Na2CdBr4 (Cmmm), -1.5% uniaxial strain along [001] by GGA-PBEsol -> median optical transition energy 7.797 eV, E_strain 0.768 meV/atom, applied uniaxial stress (σ > 0 for tension) -0.488 GPa
Ag4CdHgBr8 (Amm2) by r²SCAN -> median optical transition energy 7.486 eV
SrPbZn2Cl8 (I-4) by r²SCAN -> median optical transition energy 9.113 eV
Hg2Zn2S3Te (Cm) by r²SCAN -> median optical transition energy 4.496 eV